WC predicts that InCdMg6 (space group P-6m2, no. 187) (remark: doubtful: it includes the strain energy of another functional's geometry) has an energy of mixing from Mg3Cd and Mg3In in the P63/mmc structure of 4.626 meV/atom.